Computed values

Compound  Space group  Functional  Result  observed
monoclinic V2Ca3O8  C2/m  r2SCAN+D3(BJ)-ATM  lowest optical phonon at the zone centre (negative if imaginary) -71.38 cm⁻¹; mean electronic relative permittivity 3.721; long-wavelength refractive index (mean over directions) 1.929  V2Ca3O8 (R3c): refractive index 1.89 (single crystal)
tetragonal PtAgCaGe2  I-4m2  PET-OMAD-S (machine-learned potential)  volume 19.0 Å³ per atom  -